1. HgCd2MgS4 (Pm), neutral Hg vacancy, 32-atom cell, from the pure elements: WC (remark: doubtful: it includes the strain energy of another functional's geometry) defect formation energy 3.79 eV
2. PdNi5 (P-3m1), (11-20) surface, 7.6 Å film: HSE net moment 0.81 μB per atom
3. Sn3Sr2O8 (110) (C2/m), 16.7 Å film: LDA theoretical smallest direct gap 1.979 eV
4. α-cristobalite germania (100) (P41212), 10.0 Å film: HSE ionization potential 9.47 eV
5. Zr2FeSi2 (C2/m), (010) surface, 3.9 Å film: SG4 theoretical band gap 0.00 eV
6. YTaN2 (Pnma): GGA-PBEsol density of states within about 0.4 eV of the Fermi level 0.245 states/eV per atom
7. hexagonal BaTiO3 (P63/mmc), Se substituting for O (site 1 of 2), 1 in 18: optB88-vdW (remark: doubtful: it includes the strain energy of another functional's geometry) substitution energy 4.96 eV
8. In3PtBa (100) (P4/nmm), 9.6 Å film: HSE12s work function 3.58 eV
9. TaHf2S5Te (Cm), freestanding sheet, 1 layer: r2SCAN+D3(BJ) energy of formation -1.42 eV per atom
10. Al3Pt4La (C2/m): GGA-PBEsol (remark: doubtful: two programs disagree under PBEsol) refractive index at 193 nm 1.824
11. Cs2HgF6 (Fm-3m), (110) surface, 9.6 Å film: r²SCAN (remark: doubtful: the cells may be in different spin or electronic states, so their differences needn't come from the stated change) density of states within about 0.2 eV of the Fermi level 1.122 states/eV per atom
12. Mn2FeS4 (Cm), neutral S vacancy (site 2 of 3), 28-atom cell: r²SCAN density of states within about 0.4 eV of the Fermi level 0.449 states/eV per atom, spin polarisation near the Fermi level -4.81 %, net spin moment of the cell 2.085 μB, largest spin moment on one atom 4.219 μB
13. La5Mg4Sr (P4/mmm), substitutional Y impurity at the La site (8-fold site), 1 in 20: SevenNet-l3i5 (machine-learned potential) (remark: doubtful: it relaxed to a cell whose proportions differ from the given one's by over 8%) substitution energy 0.05 eV
14. Al2InP2Sb (100) (I-4m2), 4.1 Å film: LAK (remark: doubtful: it includes the strain energy of another functional's geometry) surface energy 0.59 J/m²
15. CoAl (P3m1), (11-20) surface, 6.7 Å film: EAM (force field) surface energy 2.48 J/m²
16. Cr2GaC (R-3m): SevenNet-0 (machine-learned potential) shear modulus (Hill average) 40.57 GPa, Young's modulus (Hill average) 111.5 GPa, elastic constant C11 188.0 GPa, elastic constant C12 105.8 GPa, elastic constant C13 127.5 GPa, elastic constant C33 253.6 GPa
17. In3Te (110) (Pnma), 8.8 Å film: HSE (remark: doubtful) density of states within about 0.2 eV of the Fermi level 0.175 states/eV per atom
18. Ag3Pt2 (101) (I4/mmm), 11.0 Å film: HSE theoretical band gap 0.00 eV
19. Sn2Pt4YCa (P-6m2): PET-MAD-S 1.6 (machine-learned potential) energy of formation -0.96 eV per atom
20. Al3CuPt4 (100) (Fmmm), 5.9 Å film: HSE theoretical band gap 0.00 eV
21. NiCo5Fe6, film with its surfaces parallel to the (10-10) planes, about 10 Å thick ({211} on the underlying cubic axes), with Ru for the outermost Fe: BEEF-vdW (remark: doubtful: the cells may differ in a second way, such as a distortion that only some of them made, so their differences needn't come from the stated change) work function 4.70 eV
22. Zn5Cu4Pd (110) (P4/mmm), 4.2 Å film: GGA-PBEsol (remark: doubtful: the cells may differ in a second way, such as a distortion that only some of them made, so their differences needn't come from the stated change) work function 4.60 eV
23. MoSnSe4 (Cm), freestanding sheet, 1 layer: mBEEF work function 5.72 eV
24. Al2In3N4As (R3m): GGA-PBEsol theoretical band gap 0.00 eV
25. PdPt14Mn (P4/mmm), neutral Pd-on-Pt antisite (site 2 of 5), 32-atom cell, from the pure elements: r²SCAN defect formation energy -0.28 eV
26. HfZr3Re8 (P3m1): GGA-PBEsol energy of formation -0.36 eV per atom
27. W3Nb2Ta (110) (P4/mmm), 9.1 Å film: SevenNet-l3i5 (machine-learned potential) surface energy 2.78 J/m²
28. NiK2Br5 (I4mm), neutral Ni vacancy, 32-atom cell: GGA-PBEsol mean outward shift of the defect site's first shell of neighbours -0.223 Å, largest shift of a host atom 2.240 Å
29. Pt2SnS2Se4 (C2/m): HSE06+D3 theoretical band gap 1.21 eV
30. InGa3Al2As6 (C2), (100) surface, 18.2 Å film: HISS+SOC theoretical band gap 1.71 eV
31. Pt6Mg5Ca (010) (Cmmm), 19.1 Å film: HSE (remark: doubtful: it includes the strain energy of another functional's geometry) surface energy 1.52 J/m²
32. Tl2LaAcTe3Se (Pm): GGA-PBEsol longitudinal speed of sound in a polycrystal 2.724 km/s, transverse speed of sound in a polycrystal 1.537 km/s, elastic Debye temperature 154.1 K